First-principles data

rVV10 predicts that neutral Se on the Sn site in SnGeSSe$_3$ (C2/m, #12) (24-atom cell, from the pure elements) (remark: doubtful: it relaxed to a cell whose proportions differ from the given one's by over 8%) has a defect formation energy of 1.62 eV.
optB86b-vdW gives an YTaN$_2$O(1 1 0) slab (Pmc2$_1$, #26) (6.3 Å film) an ionization energy of 6.22 eV.
r2SCAN gives a Co$_2$AgAl(11$\bar{2}$0) slab (P3m1, #156) (4.0 Å film) a net moment of 0.99 μB/atom.
PBEsol+D3 predicts that H3SBr (R3m) (remark: doubtful: it relaxed to a cell whose proportions differ from the given one's by over 8%) has a volume of 13.6 Å³/atom.
vdW-DF predicts that an Ir$_4$Ni(10$\bar{1}$1) slab (R$\bar{3}$m, #166) (9.3 Å film) has a computed band gap of 0.00 eV.
PBEsol gives V$_3$C$_2$ (Cmcm, #63) an energy of formation of -0.60 eV/atom.
HSE06 predicts that a LaNiGe$_2$(0 0 1) slab (Pnma, #62) (15.7 Å film) has a density of states within about 0.2 eV of the Fermi level of 0.399 states/eV per atom.
PBEsol predicts that Sb substituting for Nb in NbCrN (P4/nmm) (1 in 8) has a density of states within about 0.4 eV of the Fermi level of 0.466 states/eV per atom.
HSE06 gives Ti substituting for Cd in wurtzite CdSe (P63mc) (5.56% Ti) a computed widest gap near the Fermi level of 1.276 eV and a largest spin moment on one atom of 1.578 μB. Experimentally, undoped CdSe (P63mc) has a band gap of 1.74 eV (300 K).
PBEsol+DMFT gives Cr3Pd (Pm-3n) a largest lasting moment of a d shell in the paramagnet of 0.613 μB, a largest instantaneous moment of a d shell of 2.174 μB and a mass enhancement of the quasiparticles of 1.627.
PBEsol+DMFT gives Ga at the Al position in Cr$_2$AlC (R$\bar{3}$m, #166) (1 in 7) a largest lasting moment of a d shell in the paramagnet of 0.516 μB and a largest instantaneous moment of a d shell of 1.971 μB.
r2SCAN predicts that a neutral missing Rh atom in La$_2$RhPtP$_2$ (P3m1, #156) (54-atom cell) has a mean outward shift of the defect site's first shell of neighbours of 0.060 Å and a largest shift of a host atom of 0.132 Å.